When a nanosheet of Mo3S4Se2 (-0.5% in-plane biaxial strain) is calculated with GFN1-xTB (tight binding), the lowest ω_opt(Γ) (< 0 if imaginary) is 89.23 cm^-1.